Calculated properties

formula & system & method & remark & result \\
\hline
interstitial hydrogen near the interfaces of Si$_3$N$_4$ with the two polar faces of Al$_{0.25}$Ga$_{0.75}$N & 1.4 Å into the amorphous Si3N4 from interface 1, the metal face, (0001), of Al0.25Ga0.75N against Si3N4, bonded to 1 N at charge +1, bonded to 1 Si at charge -1 & TASK & one site in one model; one charge is only metastable; the H stays a proton, with its electrons on the stack's own atoms; the same calculation in HSE06 missed its lab check & +1/0 trap level above the Al$_{0.25}$Ga$_{0.75}$N valence band edge 3.75 eV \\
an N vacancy near the interface of Al2O3 on Al0.25Ga0.75N(0001) & 4.0 Å into the Al0.25Ga0.75N from interface 1, the Ga face, (0001), of Al0.25Ga0.75N against Al2O3, at a site bonded to 2 Al + 2 Ga & HSE06 & one site in one model; this method missed its lab check & +3/+1 trap level above the Al$_{0.25}$Ga$_{0.75}$N valence band edge 0.61 eV; trap level (+3/+1) below E$_C$ of Al$_{0.25}$Ga$_{0.75}$N 3.11 eV; ε(+3/+1) − E$_{VBM}$, a-Al$_2$O$_3$ 0.82 eV; conduction band minimum of amorphous Al$_2$O$_3$ minus the (+3/+1) charge transition level 4.62 eV; +1/0 trap level above the Al$_{0.25}$Ga$_{0.75}$N valence band edge 3.32 eV; trap level (+1/0) below E$_C$ of Al$_{0.25}$Ga$_{0.75}$N 0.40 eV \\